gaseous Mo(PF3)2⁺, sextet, cation of: bis(trifluorophosphine)molybdenum
functional: ωB97M-V//ωB97X-D3(BJ)
remark: the doublet is spin-contaminated, so the true gap may differ much; a ground state's spin is unsure
electronic energy of the S = 1/2 state with respect to the S = 5/2 state: 0.64 eV

gaseous CoS2, name: cobalt disulfide
functional: r2SCAN-D4//ωB97X-D3(BJ)
remark: the doublet is spin-contaminated, so the true gap may differ much; a ground state's spin is unsure
electronic energy of the S = 1/2 state with respect to the S = 5/2 state: 0.17 eV